r2SCAN+rVV10 gives the reaction H(g) + F* → HF(g) (abstraction by a radical) at a surface C atom on (110) surface of diamond covered with hydrogen except at the reaction site (a neighbouring C bears H, 1.07 nm² cell) a Bader atomic charge Q(C) of the reacting atom in the transition-state structure of 0.14 e, a Bader atomic charge Q(F) of the reacting atom in the transition-state structure of -0.61 e and a Bader atomic charge Q(H) of the reacting atom in the transition-state structure of 0.10 e.